{"formula": "methylated amorphous SiO2 as a model for SiOCH, with 2.8 Si–CH3 nm⁻² and 1.4 OH nm⁻²", "case": "GeCl4 adsorbed, 1.45 nm² periodic slab model", "xc": "transition-state theory on r2SCAN+rVV10", "remark": "not checked against measurements; one patch of a glass that a learned potential made; the slab may have a lower form", "Arrhenius parameter Ea of molecular desorption at 250 °C [eV]": 0.37, "log10 of the frequency factor for molecular desorption in s⁻¹ at 250 °C": 15.8, "log10 k_des (k_des in s⁻¹) for desorption of the intact molecule at 150 °C": 11.4, "log10 k_des (k_des in s⁻¹) for desorption of the intact molecule at 250 °C": 12.3, "log10 k_des (k_des in s⁻¹) for desorption of the intact molecule at 350 °C": 12.8}